Calculated properties

Crystal; Space group; System; Functional; Remark; Directional harmonic mean hole mass ⟨1/mh*⟩⁻¹ [m_0]
cubic perovskite O3PbTi; -; -; RPBE; -; 0.445
rutile O2Sn; P42/mnm, #136; uniaxial strain ε = -1.5% along [001]; DFT (PBEsol); doubtful; 1.390
tetragonal ordered Cd0.5Zn0.5S; P-4m2, #115; -; DFT (PBE); -; 0.328
trigonal ordered Sn0.2Si0.8C; P3m1, #156; +4.5% uniaxial deformation along [11-20], cell otherwise fixed; rSCAN; -; 0.588
rock-salt BrLi; -; at a pressure of 1 GPa; DFT (PBE); doubtful; 1.057
trigonal B3N2Sb; P31m, #157; -; mBJ; -; 0.884
t-O2Zr; -; -; r2SCAN meta-GGA; doubtful; 1.493
rhombohedral O3SiZn; R32, #155; -; DFT (PBEsol); doubtful; 1.323